Formula, Symmetry, Functional, Mean density of states in a window of roughly ±0.4 eV centred on EF [states/eV per atom]
ScTiNi, Pnma, HSE, 0.447